Computed values

defect complex of C_O and H near the interface of amorphous SiO2 on amorphous InGaZnO4, in the amorphous SiO2, 1.2 Å away from interface 1
functional: HSE06
remark: one site in one model
net spin moment of the cell at charge 0: 1 μ_B
Hirshfeld spin population of the most spin-polarized atom, C, charge state 0: 0.60 μ_B

a Ge dangling bond (backed by three Ge) near the interface of GeO2 on Ge(110), 0.9 Å into the Ge from interface 1
functional: HSE06
remark: one site in one model
net spin moment of the cell at charge 0: 1 μ_B
d(Ge–Ge), shortest bond of the Ge atom, q = 0: 2.426 Å
atomic charge of Ge in the intrinsic atomic orbital basis, charge state 0: 0.02 e
Hirshfeld spin population of the most spin-polarized atom, Ge, charge state 0: 0.52 μ_B